Calculated properties

r2SCAN run on Mn2Co [Imma] finished: bulk modulus K = 123 GPa